low-density amorphous InGaZnO4 (5.24 g/cm³), O atom (bonded to 1 In, 1 Ga and 1 Zn; to 2 In, 1 Ga and 1 Zn without the defect; 3.65 Å from the defect) at an O vacancy holding two H (charge 0; as two H on metals; the missing O was bonded to 2 Ga and 1 Zn; nearest metals Ga at 1.9 Å, Zn at 2.1 Å, Ga at 2.2 Å, In at 3.4 Å and Ga at 3.7 Å); HSE06 on r2SCAN geometries (remark: such values missed their lab check; a learned potential made the glass); ¹⁷O QCC (C_Q) 3.64 MHz
amorphous SiO2 with 4.1 Si-CH3 per nm², etch step (*O)3Si(CH3) + HF(g) + H2O(g) → (*O)3SiF + CH4(g) + H2O(g) (HF replacing CH3, with H2O as the proton's relay), at the Si that starts bonded to O at 1.61, O at 1.64, O at 1.66 and C at 1.84 Å, whose 1.84 Å bond breaks, 1.45 nm² cell; r2SCAN+rVV10 (remark: one patch of a glass that a learned potential made; one site of one small amorphous model; charges from the smooth valence density); AIM atomic charge of the reacting Si at the TS geometry 3.17 e; AIM atomic charge of the reacting C at the TS geometry -0.67 e; AIM atomic charge of the reacting F at the TS geometry -0.85 e; AIM atomic charge of the reacting O at the TS geometry -1.30 e